Simulation summary

formula, space group, theory, remark, result
AuGa2/GaAs(110) Schottky contact, -, r2SCAN meta-GGA, -, specific interface energy γ_i 1.02 J m-2
Ti5Si3/GaP(100) Schottky contact, -, r²SCAN with HSE06 band edges, this method failed a lab check: a barrier's change between two contacts on one III–V crystal; this method failed a lab check: a barrier's change between two nitrides or other such compounds on Si or Ge, barrier height Φ_Bn 1.22 eV; barrier height Φ_Bp 1.01 eV
Tl2Ge2O7, "Fd-3m, No. 227", derived from HSE06 and from an estimate of the branch point (r²SCAN), -, E_BP − E_CBM (shifted) 1.560 eV
SnS2(0001) grown on MgI2(0001), -, r²SCAN+rVV10, -, ideal work of separation (W_sep) 0.193 J m-2; shortest distance across the interface 3.74 Å; interface dipole 0.0935 eV
"GaAsP (P content 31.25%)/Ge heterostructure, strained to Ge (110)", -, HSE06 + spin-orbit coupling, this method failed a lab check: barrier for electrons, CBO (second layer − the first layer) -0.121 eV
Gd2BiO2(101) grown on orthorhombic BiVO4(010), -, r²SCAN+rVV10, this method failed a lab check: work of separation, ideal work of separation (W_sep) 1.10 J m-2
Cmcm Pd3Te2(010) on Fm-3m NaCl(100), -, r²SCAN+rVV10 with HSE06 band edges, this method failed a lab check: a barrier's change between two metals on one substrate, barrier height Φ_Bn 2.76 eV; barrier height Φ_Bp 3.92 eV
"β-(Al0.25Ga0.75)2O3/β-(Al0.625Ga0.375)2O3 heterostructure, strained to β-Ga2O3 (010)", -, a dielectric-dependent hybrid + spin-orbit coupling, -, CBO (second layer − the first layer) 0.795 eV; calculated E_g(first layer) 5.44 eV; calculated E_g(second layer) 6.37 eV